DFT results

formula, space group, system, functional, remark, overall reaction energy per atom removed [eV]
AlF3(s), R-3c, etch reaction AlF3(s) + 3 Hhfac(g) → Al(hfac)3(g) + 3 HF(g), rev-vdW-DF2//r2SCAN+rVV10, only r2SCAN+rVV10 has a lab check's verdict, 1.61